## bare β-Si3N4(0001), F atom (in BF2; bonded to B, and to Si of the surface) of reacted BF3 (split into BF2 (on N and Si) and F (on Si)), coverage 0.67 per nm²
HSE06 ΔSCF on r2SCAN+rVV10 geometries results
remark: its lab check passed, but had no case like this; the surface is metastable, as it has a lower form; other products may be lower
F 1s BE (vs. E_vac of the adsorbate-free surface, one-point calibration to experiment): 694.67 eV

## acid hydrolysis of the In–P bond in the InP cluster model In(OH)2(H2O)-PH2 by aqueous H3O⁺, 1 extra explicit H2O, 1 M etchant, hydrolysis
PBE0-D3(BJ)/SMD//B3LYP-D4 results
remark: this method missed its lab check; includes the metal's uptake of water; the metal may hold too few waters; with so few waters the separated reactants lie too high, so the etchant seems too reactive
free energy of the pre-reaction complex with respect to the isolated reactants at 25 °C: -48.7 kJ mol⁻¹
Gibbs energy of TS1 with respect to the separated reactants at 25 °C, step with 2 H transfers: 43.2 kJ mol⁻¹
free energy ΔG of the uncleaved intermediate (no group other than water added to the metal) measured from the separate reactants at 25 °C: -9.6 kJ mol⁻¹
Gibbs free energy change ΔG on going from the separated reactants to the second TS (In–P scission) at 25 °C: 11.4 kJ mol⁻¹
ΔG(separated reactants → product complex) at 25 °C: 5.5 kJ mol⁻¹

## 4H-SiC, Ti_i, 4H polytype, charge +2, 2 unpaired electrons, no free-carrier scattering, 1e20 defects/cm³, direction-averaged
PBEsol (partly with r2SCAN force constants) + T-matrix and Boltzmann transport results
remark: the same calculation in r2SCAN missed its lab check on dopants that give free carriers; the defect's scattering is probably a little low; leaves out scattering by the defect's spin or reorientation; from a small supercell, whose images affect the defect strongly; the force constants are rough
lattice thermal conductivity at room temperature with a boundary scattering length of 20 nm: 22.3 W m⁻¹ K⁻¹
lattice thermal conductivity at room temperature with a boundary scattering length of 100 nm: 46.7 W m⁻¹ K⁻¹
lattice thermal conductivity at room temperature with a boundary scattering length of 1000 nm: 95.5 W m⁻¹ K⁻¹

## ligand-exchange pathway from In(CH3)3 + SiCl(CH3)3 to In(CH3)2Cl + Si(CH3)4 in the gas phase
ωB97M-V//ωB97X-D3(BJ) results
remark: not checked against measurements
activation enthalpy ΔH‡ at 298 K for the singlet pathway from isolated reactants: 120.3 kJ mol⁻¹

## free-standing (-111) slab of monoclinic (P21/c) HfO2 with 6 cation layers, dopants in the second cation layer: 2 La for Hf and 1 O vacancy in a bare 2×1 cell of 87 Å²
one-shot HSE06 on r2SCAN+rVV10 orbitals and geometries results
remark: not checked against measurements; the k-mesh can miss a band edge
ionisation potential of the dopant-side surface: 7.42 eV
ionization energy I of the face farther from the dopants: 7.59 eV
surface electron affinity on the side of the slab closer to the dopants: 2.59 eV
χ (surface far from the dopants): 2.76 eV
calculated E_gap (counting any surface states): 4.8 eV

## monoclinic HfO2, F_O–Y_Hf, charge -1, spin 1/2, on the O site with 3 Hf at a mean 2.08 Å, about C1 symmetry, nucleus: Y with 6 O at 2.15 to 2.33 Å and 1 F at 2.24 Å, part of the defect, 4.22 Å from the atom with the most spin
hybrid DFT (HSE06) results
remark: hardly checked against measurements for such a metal; the isotropic part lacks core polarization
smallest-magnitude principal value of the ⁸⁹Y hyperfine tensor: 0.01 MHz
intermediate-magnitude principal value of the ⁸⁹Y hyperfine tensor: 0.04 MHz
largest-magnitude principal value of the ⁸⁹Y hyperfine tensor: 0.09 MHz

## zinc-blende InP in F-43m, Mo on In's site, net spin 2 μB at charge +1 and 1 μB at charge 0
DD-r2SCAN results
remark: such values missed their lab check
ΔE_rel at q = +1, initial geometry q = 0: 0.09 eV
electron–phonon coupling strength (Huang–Rhys factor) in charge state +1, from the geometry of charge state 0: 4.5
1D effective phonon energy ħΩ, charge +1, +1/0 CCD: 17 meV
ΔE_rel at q = 0, initial geometry q = +1: 0.09 eV
electron–phonon coupling strength (Huang–Rhys factor) in charge state 0, from the geometry of charge state +1: 4.5
1D effective phonon energy ħΩ, charge 0, +1/0 CCD: 17 meV

## Pmc21 MgZnO2 doped with 1.3×10^21 cm^-3 W on Zn sites (6.25% substitution), ordered alloy, periodic array of neutral dopants, at the undoped r2SCAN lattice, site symmetry 1, no spin-orbit coupling
DFT (r2SCAN) results
remark: not checked against measurements; another form is close in energy, and other methods may prefer it
centre energy of the second-lowest minority-spin W d band in the conduction band relative to Ev: 5.50 eV
bottom of the second-lowest minority-spin W d level in the conduction band above the valence band edge: 5.28 eV
E_max of the second-lowest minority-spin W d level in the CB, referenced to the valence band maximum: 5.78 eV
filling of the second-lowest minority-channel W d resonance in the conduction band: 0.0 %
fraction on W of the second-lowest minority-spin W d level in the conduction band: 43 %

## tetragonal P42/nmc ZrO2 with Sc substituting 12.5% of the cation sites and charge-compensating vacancies on 3.12% of the O sites, on a (001) polar-phase template at 0% epitaxial strain, in its own energetically favored orientation, one Zr28Sc4O62 quasirandom configuration
DFT (PBEsol) results
remark: not checked against measurements
ε∞ (mean): 5.42

## clean TiN(100) slab, Si atom (bonded to 2 Cl, and to N and Ti of the surface) of intact adsorbed SiCl2, surface concentration Γ = 0.86 nm⁻²
r2SCAN on r2SCAN+rVV10 geometries results
initial-state Bader charge of Si (no core hole): 1.59 e
final-state partial charge on Si from Bader analysis, including the charge of the core hole: 1.11 e
extra electrons in the adsorbate's Bader volumes with the core hole relative to the ground state (overestimate of charge transfer): 1.06

## a shorted capacitor of wurtzite AlN (0001) between Pt(111) electrodes, 8 cation planes thick, fcc Pt strained to fit the film, abrupt single-domain model, with 1/3 N removed and 1/3 O added for each outermost cation at its top interface, at the top electrode
PBEsol on r2SCAN+rVV10 geometries results
remark: the same calculation in r2SCAN+rVV10 missed its lab check; an electrode reconstructed; includes any change in the interface's bonding
change in the interfacial barrier EC − EF on ferroelectric switching (P away from minus toward the electrode): 0.63 eV

## germanium (100)-(2×1) surface, dimer dangling bonds each saturated by one H, reaction Ge-H* + InMe3 → Ge-Me* + InHMe2 (ligand's swap with surface hydrogen), surface cell area 1.28 nm²
r2SCAN+rVV10 results
remark: not checked against measurements
energy barrier measured from the adsorbed state: 1.22 eV
ETS − E(separated reactants): 0.65 eV
reverse barrier from the adsorbed products: 1.23 eV
energetic span δE, max(Ej − Ei) with state j after state i, desorption included: 1.22 eV

## α-quartz GeO2 in P3121, N_O–N_O, charge +1, spin 1/2, about C1 symmetry, nucleus: N with 1 N at 1.35 Å and 2 Ge at 1.95 to 1.96 Å, part of the defect and with the most spin
hybrid DFT (HSE06) results
integrated p spin density inside the atomic PAW sphere: 0.326 electrons

## Al3Pt2 in P-3m1, self-supporting film (orientation (10-10), thickness 0.44 nm), thickness 4 atomic layers, two Al-terminated surfaces, T = 300 K, I ∥ [0001]
PBEsol + non-self-consistent spin-orbit coupling on rescaled r2SCAN geometries results
remark: not checked against measurements; very sensitive to the Fermi level
ballistic conductance per unit width: 0.657 G₀/nm
conductance per unit cross-section in the ballistic limit: 0.117 ×10¹⁵ S/m²
ratio of ballistic conductance per cross-sectional area to that of the bulk: 0.383
electrical conductivity normalized to the bulk value for the same constant relaxation time: 0.203

## outward diffusion of F at the Cu(111) surface, the most weakly bound atom of an adsorbed layer of 5.9 F atoms/nm² (3 per cell), with the others left on the surface, from its most stable site up to 2.15 Å deep to that on the surface
rev-vdW-DF2 + harmonic transition-state theory results
remark: not checked against measurements; a host atom moved far off its site; metastable, as a structure with another adatom moved lies lower; a lower route may have been missed; rough, as the saddle is mainly a motion of other atoms; the saddle leads to a state with another adatom moved
common logarithm of the first-order rate constant (s⁻¹) at 200 °C: 11.9
common logarithm of the first-order rate constant (s⁻¹) at 300 °C: 12.0
common logarithm of the first-order rate constant (s⁻¹) at 400 °C: 12.1

## CdTe in F-43m, pure shear stress on the (001) plane in the [110] direction
DFT (PBEsol) results
remark: not checked against measurements
engineering shear strain at peak shear stress: 35 %

## wurtzite BeO, V_O, total magnetization (μB): 1 for q = -1, 0 for q = -2
DD-r2SCAN results
remark: one charge is never the lowest (negative U); a lower electronic state was found; such values missed their lab check
vertical photoionization energy for electron emission from charge state -2: 4.06 eV
vertical transition energy for radiative hole capture, initial charge state -2: 7.66 eV

## gas-phase reaction MoO(OH)2Cl2 + H2O → MoO(OH)3Cl + HCl
transition-state theory with Eckart tunneling on CCSD(T)//ωB97X-D3(BJ) results
remark: the same calculation in ωB97M-V missed its lab check on rates; its basis overbinds saddles with such heavy atoms, so the barrier is probably too low
log10(k∞/cm³ molecule⁻¹ s⁻¹) at 100 °C: -16.0
log10(k∞/cm³ molecule⁻¹ s⁻¹) at 200 °C: -15.5
log10(k∞/cm³ molecule⁻¹ s⁻¹) at 300 °C: -15.1
log10(k∞/cm³ molecule⁻¹ s⁻¹) at 400 °C: -14.9

## CH2 on Te's site in free-standing monolayer 2H-MoTe2
r2SCAN+rVV10 results
ground-state charge for electron chemical potential at midgap: 0.00 e

## polar orthorhombic (Pca21) ZrO2 with Sn on 6.25% of the cation sites, (111) film at 0% biaxial strain, one quasi-random Zr30Sn2O64 cell
r2SCAN+rVV10 results
remark: not checked against measurements
calculated E_gap (counting any defect levels): 4.2 eV

## amorphous Ga-Zn mixed oxide with a molar Ga-to-Zn ratio of 5:1, O atom (bonded to 3 Ga; 3.67 Å from the defect) at interstitial H (charge -1; as H on metal; nearest metals Zn at 1.6 Å, Ga at 1.8 Å, Ga at 2.7 Å, Ga at 2.8 Å and Ga at 2.8 Å)
DFT (r2SCAN) results
remark: such values missed their lab check; a learned potential made the glass; usually not the lowest form at this charge
¹⁷O QCC (C_Q): 5.50 MHz
quadrupole asymmetry parameter η: 0.50

## hydroxylated wurtzite ZnO(0001), with 5.6 bridging OH per nm², C atom (in C2H5; bonded to 2 H and C, and to Zn of the surface) of reacted ZnEt2 (split into C2H5Zn (on O) and C2H5 (on Zn)), coverage 0.92 per nm²
r2SCAN ΔSCF on r2SCAN+rVV10 geometries results
remark: not checked against measurements; the slab has an unscreened polarization field; other products may be lower
ΔEB(C 1s) vs. C bonded to 2 H, C and Zn in the free ZnEt2 molecule: -3.02 eV
ΔEIS(C 1s) relative to C bonded to 2 H, C and Zn in ZnEt2 gas: -1.42 eV
final-state (screening) part of the C 1s shift (relative to C bonded to 2 H, C and Zn in gaseous ZnEt2): -1.60 eV

## solid Fe(C17H29)(P5) (C17H29 has SMILES CC(C)(C)c1cc(C(C)(C)C)[c-](C(C)(C)C)c1), crystal of discrete molecules packed in P21/c, 4 f.u. in the primitive cell
rev-vdW-DF2 results
⟨Fe–P⟩: 2.374 Å
⟨Fe–C⟩: 2.096 Å
intermolecular d_min(P···H): 2.82 Å
shortest intermolecular H···H distance: 2.26 Å
intermolecular d_min(C···H): 2.93 Å

## H in an interstitial site at the N-terminated wurtzite-AlN(000-1)/NiAl(110) coincidence interface, area per solute 0.93 nm², supercell with 8:11 surface cells, rotation angle 12.4°, in-plane strains in AlN of 3.7% and -2.7%
RPBE results
remark: not checked against measurements; an idealized interface, with no sites tried inside the AlN
segregation energy at the most stable site, relative to an interstitial site in bulk NiAl (negative = favourable): -0.77 eV

## amorphous In-Ga mixed oxide with a molar In-to-Ga ratio of 3:1, O atom (bonded to 3 In and 1 Ga; 2.45 Å from the defect) at an O vacancy (charge +2; the missing O was bonded to 2 In and 2 Ga; nearest metals Ga at 2.0 Å, Ga at 2.1 Å, In at 2.6 Å, In at 2.7 Å and In at 3.6 Å)
HSE06 on r2SCAN geometries results
remark: such values missed their lab check; a learned potential made the glass
¹⁷O QCC (C_Q): 3.03 MHz

## B3 AlP, Cu_Al
DFT (r2SCAN) results
Bader charge on Cu for defect charge state q = -2: 0.28 e

## Al3Zr in I4/mmm, DO₂₃, (001) plane sheared in [110], with full relaxation of the other stresses
DFT (PBEsol) results
remark: the same calculation in r2SCAN missed its lab check
theoretical shear strength at the first true-stress peak: 12.7 GPa

## polar Pca2₁ phase of HfO2 with 6.25 cat.% Al and 3.12 cat.% W, at zero stress, single quasirandom Hf29Al2WO64 supercell without domain walls, tensor axes: 1 long axis, 3 along P (P = 0 in fluorite)
r2SCAN+rVV10 results
remark: not checked against measurements
stiffness matrix element C11: 337 GPa
stiffness matrix element C22: 398 GPa
stiffness matrix element C33: 400 GPa
stiffness matrix element C23: 129 GPa
stiffness matrix element C13: 94 GPa
stiffness matrix element C12: 123 GPa

## wurtzite AlN in P63mc, Ga on Al's site next to Ge on Al's site, charge 0, spin 1/2, about Cs symmetry, nucleus: N with 4 Al at 1.88 to 1.89 Å, 4.8 Å from the atom with the most spin
hybrid DFT (HSE06) results
remark: this charge is never the stable one; rough, as it's sensitive to the k-mesh
isotropic part of the nitrogen-14 hyperfine tensor: 8.71 MHz
¹⁴N anisotropic hyperfine constant b (A∥ = a + 2b): 0.32 MHz

## gaseous Hf(SH), name: (sulfanyl)hafnium
binary-encounter-Bethe (BEB) theory on G0W0 levels//ωB97X-D3(BJ) results
remark: not checked against measurements
total cross section for ionization by electron impact at 50 eV: 11.4 Å²
total cross section for ionization by electron impact at 70 eV: 11.1 Å²
total cross section for ionization by electron impact at 100 eV: 10.1 Å²
total cross section for ionization by electron impact at 200 eV: 7.33 Å²
total cross section for ionization by electron impact at 500 eV: 4.05 Å²
total cross section for ionization by electron impact at 1000 eV: 2.40 Å²

## pristine (-111) facet of monoclinic-phase ZrO2, ordered monolayer of the phosphonic acid C11H23O3P (R-PO(OH)2 → RPO3H* + H*, R = undec-10-enyl, H* on a surface anion)
optB88-vdW on rev-vdW-DF2 geometries results
remark: not checked against measurements; a small difference, which magnifies errors; at one density or more, a proton has passed between the heads, so the equation gives their average form; at one density or more, protons moved, so the layer isn't quite the equation's product
incremental reaction energy per added molecule (2.25 → 4.51 nm⁻², negative if exothermic): -2.7 eV

## clean W(110), surface W atom (bonded to H and 10 W, and to 2 C of the adsorbate; 0.1 Å above the adsorbate-free surface's top heavy atom) beside reacted SiH2(NEt2)2 (split into C8H21N2Si (on W) and H (on W)), surface concentration Γ = 0.67 nm⁻²
RPBE ΔSCF on r2SCAN+rVV10 geometries results
remark: its lab check passed, but had no case like this; other products may be lower
W 4f7/2 core-level binding energy relative to EF (calibrated against one experimental peak): 31.44 eV
W 4f7/2 BE shift from the substrate signal: 0.05 eV